{"compound": "B1 Ga4 N1 P4", "space_group": "Cm, no. 8", "method": "DFT-PBEsol", "mean distance from Ga to its nearest neighbour [Å]": 2.174}